{"compound": "a-In-Ga-Zn-O (In:Ga:Zn = 1:3:6) containing an H_i defect", "system": "154-atom cell, configuration 1", "method": "HSE06 + transition-state theory with r2SCAN prefactors", "remark": "a learned potential made the glass; the activation energy is too high, to judge by measurements", "log10 of the defect diffusion coefficient in cm²/s for charge state +1 at 100 °C": -17.6, "log10 of the defect diffusion coefficient in cm²/s for charge state +1 at 200 °C": -14.1, "log10 of the defect diffusion coefficient in cm²/s for charge state +1 at 300 °C": -11.9, "log10 of the defect diffusion coefficient in cm²/s for charge state +1 at 400 °C": -10.4}
{"compound": "missing oxygen atom in amorphous In-Ga-Zn oxide with In, Ga and Zn in the atomic ratio 10:1:1", "system": "177-atom cell, configuration 3", "method": "HSE06 (relaxed in HSE06) + transition-state theory with r2SCAN prefactors", "remark": "a learned potential made the glass; not checked against measurements; corrected for the glass's own relaxation", "log10 of the defect diffusion coefficient in cm²/s for charge state +2 at 100 °C": -19.6, "log10 of the defect diffusion coefficient in cm²/s for charge state +2 at 200 °C": -15.6, "log10 of the defect diffusion coefficient in cm²/s for charge state +2 at 300 °C": -13.1, "log10 of the defect diffusion coefficient in cm²/s for charge state +2 at 400 °C": -11.3}
{"compound": "interstitial H in amorphous Ga-Zn oxide (Ga:Zn = 1:2)", "system": "156-atom sample no. 5", "method": "HSE06 (relaxed in HSE06) + transition-state theory with r2SCAN prefactors", "remark": "a learned potential made the glass; the activation energy is too high, to judge by measurements", "log10 of the defect diffusion coefficient in cm²/s for charge state +1 at 100 °C": -20.3, "log10 of the defect diffusion coefficient in cm²/s for charge state +1 at 200 °C": -16.4, "log10 of the defect diffusion coefficient in cm²/s for charge state +1 at 300 °C": -13.8, "log10 of the defect diffusion coefficient in cm²/s for charge state +1 at 400 °C": -12.0}
{"compound": "oxygen vacancy in amorphous gallium–zinc oxide (Ga:Zn atomic ratio 5:1)", "system": "174-atom cell, configuration 6", "method": "HISS + transition-state theory with r2SCAN prefactors", "remark": "a learned potential made the glass; not checked against measurements", "lg(D / cm² s⁻¹) at 100 °C, Fermi level at EC, with trapping at charge 0": -47.1, "lg(D / cm² s⁻¹) at 200 °C, Fermi level at EC, with trapping at charge 0": -37.0, "lg(D / cm² s⁻¹) at 300 °C, Fermi level at EC, with trapping at charge 0": -30.5, "lg(D / cm² s⁻¹) at 400 °C, Fermi level at EC, with trapping at charge 0": -25.9}
{"compound": "oxygen vacancy in amorphous indium–gallium oxide (In:Ga atomic ratio 2:1)", "system": "mean of the samples", "method": "DD-PBE0 + transition-state theory with r2SCAN prefactors", "remark": "a learned potential made the glass; not checked against measurements", "lg(D / cm² s⁻¹) at 100 °C, Fermi level at EC, with trapping at charge 0": -19.0, "lg(D / cm² s⁻¹) at 200 °C, Fermi level at EC, with trapping at charge 0": -15.2, "lg(D / cm² s⁻¹) at 300 °C, Fermi level at EC, with trapping at charge 0": -12.7, "lg(D / cm² s⁻¹) at 400 °C, Fermi level at EC, with trapping at charge 0": -11.0}
{"compound": "oxygen vacancy in amorphous indium–gallium oxide (In:Ga atomic ratio 1:1)", "system": "180-atom cell, configuration 5", "method": "DD-PBE0 + transition-state theory with r2SCAN prefactors", "remark": "a learned potential made the glass; not checked against measurements", "lg(D / cm² s⁻¹) at 100 °C, Fermi level at EC, with trapping at charge 0": -19.4, "lg(D / cm² s⁻¹) at 200 °C, Fermi level at EC, with trapping at charge 0": -15.7, "lg(D / cm² s⁻¹) at 300 °C, Fermi level at EC, with trapping at charge 0": -13.3, "lg(D / cm² s⁻¹) at 400 °C, Fermi level at EC, with trapping at charge 0": -11.6}
{"compound": "oxygen vacancy (V_O) in a-InGaZnO4", "system": "168-atom cell, configuration 8", "method": "HSE06 (relaxed in HSE06) + transition-state theory with r2SCAN prefactors", "remark": "a learned potential made the glass; not checked against measurements; corrected for the glass's own relaxation; a lower path may be missing", "lg(D / cm² s⁻¹) at 100 °C, Fermi level at EC, with trapping at charge 0": -20.0, "lg(D / cm² s⁻¹) at 200 °C, Fermi level at EC, with trapping at charge 0": -16.0, "lg(D / cm² s⁻¹) at 300 °C, Fermi level at EC, with trapping at charge 0": -13.5, "lg(D / cm² s⁻¹) at 400 °C, Fermi level at EC, with trapping at charge 0": -11.7}
{"compound": "oxygen vacancy in amorphous gallium–zinc oxide (Ga:Zn atomic ratio 1:1)", "system": "162-atom cell, configuration 3", "method": "HSE06 (relaxed in HSE06) + transition-state theory with r2SCAN prefactors", "remark": "a learned potential made the glass; not checked against measurements", "lg(D / cm² s⁻¹) at 100 °C, Fermi level at EC, with trapping at charge 0": -25.9, "lg(D / cm² s⁻¹) at 200 °C, Fermi level at EC, with trapping at charge 0": -20.2, "lg(D / cm² s⁻¹) at 300 °C, Fermi level at EC, with trapping at charge 0": -16.5, "lg(D / cm² s⁻¹) at 400 °C, Fermi level at EC, with trapping at charge 0": -14.0}
{"compound": "interstitial H in amorphous In-Ga-Zn oxide (In:Ga:Zn = 3:1:1)", "system": "168-atom sample no. 7", "method": "r2SCAN + transition-state theory", "remark": "a learned potential made the glass; the activation energy is too high, to judge by measurements", "log10 of the defect diffusion coefficient in cm²/s for charge state +1 at 100 °C": -17.7, "log10 of the defect diffusion coefficient in cm²/s for charge state +1 at 200 °C": -14.2, "log10 of the defect diffusion coefficient in cm²/s for charge state +1 at 300 °C": -12.0, "log10 of the defect diffusion coefficient in cm²/s for charge state +1 at 400 °C": -10.4}
{"compound": "missing oxygen atom in amorphous In-Ga-Zn oxide with In, Ga and Zn in the atomic ratio 5:1:3", "system": "168-atom cell, configuration 5", "method": "r2SCAN + transition-state theory", "remark": "a learned potential made the glass; not checked against measurements", "log10 of the defect diffusion coefficient in cm²/s for charge state +2 at 100 °C": -20.2, "log10 of the defect diffusion coefficient in cm²/s for charge state +2 at 200 °C": -16.2, "log10 of the defect diffusion coefficient in cm²/s for charge state +2 at 300 °C": -13.6, "log10 of the defect diffusion coefficient in cm²/s for charge state +2 at 400 °C": -11.8}
{"compound": "an O vacancy in amorphous In-Ga oxide (In:Ga = 1:5)", "system": "mean over samples", "method": "r2SCAN + transition-state theory", "remark": "a learned potential made the glass; not checked against measurements", "lg(D / cm² s⁻¹) at 100 °C, Fermi level at EC, with trapping at charge 0": -22.1, "lg(D / cm² s⁻¹) at 200 °C, Fermi level at EC, with trapping at charge 0": -17.8, "lg(D / cm² s⁻¹) at 300 °C, Fermi level at EC, with trapping at charge 0": -15.0, "lg(D / cm² s⁻¹) at 400 °C, Fermi level at EC, with trapping at charge 0": -13.0}
{"compound": "a-In-Ga-Zn-O (In:Ga:Zn = 2:3:1) containing an H_i defect", "system": "174-atom cell, configuration 2", "method": "HSE06 + transition-state theory with r2SCAN prefactors", "remark": "a learned potential made the glass; the activation energy is too high, to judge by measurements", "log10 of the defect diffusion coefficient in cm²/s for charge state +1 at 100 °C": -21.5, "log10 of the defect diffusion coefficient in cm²/s for charge state +1 at 200 °C": -17.3, "log10 of the defect diffusion coefficient in cm²/s for charge state +1 at 300 °C": -14.5, "log10 of the defect diffusion coefficient in cm²/s for charge state +1 at 400 °C": -12.6}
{"compound": "missing oxygen atom in amorphous In-Ga-Zn oxide with In, Ga and Zn in the atomic ratio 5:1:6", "system": "162-atom cell, configuration 6", "method": "HSE06 + transition-state theory with r2SCAN prefactors", "remark": "a learned potential made the glass; not checked against measurements", "lg(D / cm² s⁻¹) at 100 °C, Fermi level at EC, with trapping at charge 0": -13.3, "lg(D / cm² s⁻¹) at 200 °C, Fermi level at EC, with trapping at charge 0": -10.8, "lg(D / cm² s⁻¹) at 300 °C, Fermi level at EC, with trapping at charge 0": -9.2, "lg(D / cm² s⁻¹) at 400 °C, Fermi level at EC, with trapping at charge 0": -8.2}
{"compound": "oxygen vacancy in amorphous indium–zinc oxide (In:Zn atomic ratio 1:3)", "system": "153-atom cell, configuration 1", "method": "r2SCAN + transition-state theory", "remark": "a learned potential made the glass; not checked against measurements", "lg(D / cm² s⁻¹) at 100 °C, Fermi level at EC, with trapping at charge 0": -12.7, "lg(D / cm² s⁻¹) at 200 °C, Fermi level at EC, with trapping at charge 0": -10.4, "lg(D / cm² s⁻¹) at 300 °C, Fermi level at EC, with trapping at charge 0": -9.0, "lg(D / cm² s⁻¹) at 400 °C, Fermi level at EC, with trapping at charge 0": -8.1}
{"compound": "missing oxygen atom in amorphous In-Ga-Zn oxide with In, Ga and Zn in the atomic ratio 3:1:2", "system": "168-atom cell, configuration 1", "method": "HSE06 + transition-state theory with r2SCAN prefactors", "remark": "a learned potential made the glass; not checked against measurements; corrected for the glass's own relaxation", "log10 of the defect diffusion coefficient in cm²/s for charge state +2 at 100 °C": -19.2, "log10 of the defect diffusion coefficient in cm²/s for charge state +2 at 200 °C": -15.4, "log10 of the defect diffusion coefficient in cm²/s for charge state +2 at 300 °C": -12.9, "log10 of the defect diffusion coefficient in cm²/s for charge state +2 at 400 °C": -11.2}
{"compound": "missing oxygen atom in amorphous In-Ga-Zn oxide with In, Ga and Zn in the atomic ratio 2:1:3", "system": "mean of the samples", "method": "r2SCAN + transition-state theory", "remark": "a learned potential made the glass; not checked against measurements", "lg(D / cm² s⁻¹) at 100 °C, Fermi level at EC, with trapping at charge 0": -19.2, "lg(D / cm² s⁻¹) at 200 °C, Fermi level at EC, with trapping at charge 0": -15.4, "lg(D / cm² s⁻¹) at 300 °C, Fermi level at EC, with trapping at charge 0": -12.9, "lg(D / cm² s⁻¹) at 400 °C, Fermi level at EC, with trapping at charge 0": -11.2}
{"compound": "oxygen vacancy in amorphous indium–zinc oxide (In:Zn atomic ratio 1:5)", "system": "mean of the samples", "method": "HSE06 (relaxed in HSE06) + transition-state theory with r2SCAN prefactors", "remark": "a learned potential made the glass; not checked against measurements", "lg(D / cm² s⁻¹) at 100 °C, Fermi level at EC, with trapping at charge 0": -18.4, "lg(D / cm² s⁻¹) at 200 °C, Fermi level at EC, with trapping at charge 0": -14.7, "lg(D / cm² s⁻¹) at 300 °C, Fermi level at EC, with trapping at charge 0": -12.3, "lg(D / cm² s⁻¹) at 400 °C, Fermi level at EC, with trapping at charge 0": -10.6}
{"compound": "an O vacancy in amorphous In-Ga-Zn oxide (In:Ga:Zn = 4:2:3)", "system": "mean over samples", "method": "HSE06 (relaxed in HSE06) + transition-state theory with r2SCAN prefactors", "remark": "a learned potential made the glass; not checked against measurements", "lg(D / cm² s⁻¹) at 100 °C, Fermi level at EC, with trapping at charge 0": -19.9, "lg(D / cm² s⁻¹) at 200 °C, Fermi level at EC, with trapping at charge 0": -15.8, "lg(D / cm² s⁻¹) at 300 °C, Fermi level at EC, with trapping at charge 0": -13.2, "lg(D / cm² s⁻¹) at 400 °C, Fermi level at EC, with trapping at charge 0": -11.4}
{"compound": "oxygen vacancy in amorphous indium–zinc oxide (In:Zn atomic ratio 1:2)", "system": "156-atom cell, configuration 5", "method": "HSE06 + transition-state theory with r2SCAN prefactors", "remark": "a learned potential made the glass; not checked against measurements; the highest saddle's energy is only estimated", "lg(D / cm² s⁻¹) at 100 °C, Fermi level at EC, with trapping at charge 0": -15.6, "lg(D / cm² s⁻¹) at 200 °C, Fermi level at EC, with trapping at charge 0": -12.6, "lg(D / cm² s⁻¹) at 300 °C, Fermi level at EC, with trapping at charge 0": -10.7, "lg(D / cm² s⁻¹) at 400 °C, Fermi level at EC, with trapping at charge 0": -9.3}
{"compound": "an O vacancy in amorphous In-Zn oxide (In:Zn = 1:1)", "system": "mean over samples", "method": "HISS + transition-state theory with r2SCAN prefactors", "remark": "a learned potential made the glass; not checked against measurements", "log10 of the defect diffusion coefficient in cm²/s for charge state +2 at 100 °C": -20.3, "log10 of the defect diffusion coefficient in cm²/s for charge state +2 at 200 °C": -16.3, "log10 of the defect diffusion coefficient in cm²/s for charge state +2 at 300 °C": -13.8, "log10 of the defect diffusion coefficient in cm²/s for charge state +2 at 400 °C": -12.1}
{"compound": "a-In-Ga-Zn-O (In:Ga:Zn = 2:1:1) containing an H_i defect", "system": "171-atom cell, configuration 2", "method": "r2SCAN + transition-state theory", "remark": "a learned potential made the glass; the activation energy is too high, to judge by measurements", "log10 of the defect diffusion coefficient in cm²/s for charge state +1 at 100 °C": -17.6, "log10 of the defect diffusion coefficient in cm²/s for charge state +1 at 200 °C": -14.2, "log10 of the defect diffusion coefficient in cm²/s for charge state +1 at 300 °C": -12.0, "log10 of the defect diffusion coefficient in cm²/s for charge state +1 at 400 °C": -10.5}
{"compound": "missing oxygen atom in amorphous In-Ga-Zn oxide with In, Ga and Zn in the atomic ratio 1:1:4", "system": "156-atom cell, configuration 4", "method": "HSE06 + transition-state theory with r2SCAN prefactors", "remark": "a learned potential made the glass; not checked against measurements; the highest saddle's energy is only estimated", "lg(D / cm² s⁻¹) at 100 °C, Fermi level at EC, with trapping at charge 0": -21.2, "lg(D / cm² s⁻¹) at 200 °C, Fermi level at EC, with trapping at charge 0": -16.9, "lg(D / cm² s⁻¹) at 300 °C, Fermi level at EC, with trapping at charge 0": -14.1, "lg(D / cm² s⁻¹) at 400 °C, Fermi level at EC, with trapping at charge 0": -12.1}
{"compound": "missing oxygen atom in amorphous In-Ga-Zn oxide with In, Ga and Zn in the atomic ratio 1:3:2", "system": "168-atom cell, configuration 8", "method": "HISS + transition-state theory with r2SCAN prefactors", "remark": "a learned potential made the glass; not checked against measurements", "log10 of the defect diffusion coefficient in cm²/s for charge state +2 at 100 °C": -23.9, "log10 of the defect diffusion coefficient in cm²/s for charge state +2 at 200 °C": -19.0, "log10 of the defect diffusion coefficient in cm²/s for charge state +2 at 300 °C": -15.8, "log10 of the defect diffusion coefficient in cm²/s for charge state +2 at 400 °C": -13.6}
{"compound": "a-In-Ga-Zn-O (In:Ga:Zn = 2:1:2) containing an H_i defect", "system": "161-atom cell, configuration 6", "method": "r2SCAN + transition-state theory", "remark": "a learned potential made the glass; the activation energy is too high, to judge by measurements", "log10 of the defect diffusion coefficient in cm²/s for charge state +1 at 100 °C": -19.1, "log10 of the defect diffusion coefficient in cm²/s for charge state +1 at 200 °C": -15.4, "log10 of the defect diffusion coefficient in cm²/s for charge state +1 at 300 °C": -12.9, "log10 of the defect diffusion coefficient in cm²/s for charge state +1 at 400 °C": -11.2}